Calculated properties

r2SCAN+rVV10 run on LiInS2 (space group Pna21) finished: shear elastic modulus = 17 GPa, tensile modulus = 46 GPa
r2SCAN+rVV10 run on RbTaW6S14 (space group P-6) finished: shear elastic modulus = 22 GPa, tensile modulus = 56 GPa
DFT-r2SCAN run on MgCu₆Ga₆ (space group Immm) finished: shear elastic modulus = 44 GPa, tensile modulus = 116 GPa
DFT-r2SCAN run on Ti₄SiN₃ (space group P6₃/mmc) finished: shear elastic modulus = 151 GPa, tensile modulus = 371 GPa